Formula & Symmetry & System & Method & Remark & Result & lab value \\
\hline
YCu$_{2}$Ni$_{2}$In & P$\bar{4}$m2 & - & PET-OMat-S (machine-learned potential) & - & volume 15.1 Å³/atom & - \\
InSe & C2/m & - & HSE06+D3 & - & electron band mass 0.24 m_0 & InSe (phase not stated): electron mass 0.143 m_e \\
FeIr3 & Pm-3m & - & MS2 & doubtful: the cell isn't fully relaxed & D(E) averaged from about 0.2 eV below to about 0.2 eV above E$_{F}$ 1.027 states/eV per atom; average electron speed at the Fermi level 3.685 10⁵ m/s; spin polarization around the Fermi energy 37.80 %; highest spin moment of any atom 2.884 μ_B & - \\
MgBe3SeTe3 & R3m & - & PET-MAD-S 1.6+D3(BJ) (machine-learned potential) & - & volume 23.2 Å³/atom & - \\
BaSrZr2O6 & Pmma & Pmma order with 67% unlike pairs & r2SCAN & - & energy relative to the ordered Imm2 structure 1.932 meV per atom & - \\
Ti2TaC & P63/mmc & at 15 GPa & HSE06 & - & calculated energy band gap 0.00 eV & - \\
MgTlO$_{6}$I & P312 & - & SevenNet-0 (machine-learned potential) & - & C44 36.09 GPa; Poisson's ratio ν$_{H}$ in the Hill approximation 0.311; polycrystalline P-wave velocity 4.814 km/s; aggregate shear-wave velocity V$_{S}$ 2.523 km/s; Debye temperature Θ$_{D}$ from the average sound velocity 360.6 K & - \\
Ta$_{8}$In & I4/mmm & - & PBEsol & without LO-TO splitting & top zone-centre optical mode 186 cm^-1 & - \\
Hf6InBi & Pm-3 & - & r2SCAN & - & volume 21.9 Å³/atom & - \\
Li$_{4}$SnSiS$_{6}$ & P1 & +4.5% uniaxial strain along [100] & r2SCAN & - & volume 21.1 Å³/atom & - \\
Cu$_{2}$CoI$_{4}$ & Fmm2 & - & HLE16 & doubtful & electron band mass 4.37 m_0 & - \\
LaCo2Zn2 & I4/mmm & on the lattice of LaPt2Zn2 & HSE06 & - & D(E) averaged from about 0.2 eV below to about 0.2 eV above E$_{F}$ 0.499 states/eV per atom; spin polarization around the Fermi energy -7.44 %; polycrystalline shear modulus in the Voigt-Reuss-Hill approximation 21.51 GPa; isotropic Young's modulus in the Voigt–Reuss–Hill (VRH) scheme 56.81 GPa; C11 69.96 GPa; C12 54.98 GPa & - \\
Mo$_{3}$Ru$_{4}$Co & Cmm2 & - & MACE-MPA-0 (machine-learned potential) & - & heat of formation 0.12 eV/atom & - \\
Ni$_{3}$N & P6$_{3}$22 & +3% biaxial strain in the (10-10) plane & PBEsol & - & volume 9.8 Å³/atom & - \\
Cu2TiSe2Te & Imm2 & +1.5% biaxial strain in the (001) plane & HSE06 & - & calculated smallest direct gap 1.484 eV; E(ε) − E(0) 1.606 meV per atom; average in-plane stress (tensile positive) 0.848 GPa & - \\
Cd$_{3}$S$_{2}$Te & Cm & +1.5% biaxial strain in the (001) plane & PBEsol & - & electron band mass 0.08 m_0 & - \\
Ni$_{3}$S & C2/m & - & r2SCAN & - & unit-cell parameter a 7.913 Å; b-axis length 3.510 Å; lattice constant c 6.929 Å; crystallographic density D$_{x}$ 7.394 g/cm³; average distance from each atom to its closest neighbor 2.192 Å; lattice angle β of the conventional cell 103.7 deg & - \\
Ag2AlBiO4 & P2/m & - & HSE06 & - & ⟨d$_{NN}$⟩ (Bi site, 6-fold coordination) 2.336 Å & - \\
Pd$_{7}$Hg & Fm$\bar{3}$m & - & PBEsol & doubtful & D(E) averaged from about 0.2 eV below to about 0.2 eV above E$_{F}$ 1.609 states/eV per atom & - \\
Ba$_{3}$ZnO$_{4}$ & Amm2 & - & HSE06 & doubtful: two programs disagree under PBEsol & unit-cell parameter a 4.014 Å & - \\
CBrN & R3m & - & rVV10 & - & bulk modulus B$_{0}$ 14 GPa & - \\
AlGaS$_{2}$ & Cm & on the lattice of AlGaSe2 & vdW-DF2 & - & direction-averaged hole mass m$_{h}$ (harmonic mean) 0.831 m_0 & - \\
GdZrSb & I4/mmm & - & LDA (VWN) & - & total magnetic moment per atom 2.45 μB/atom & - \\
GdPdSn & P$\bar{6}$2m & on the lattice of GdPdAl & MVS & - & total magnetic moment per atom 2.43 μB/atom & - \\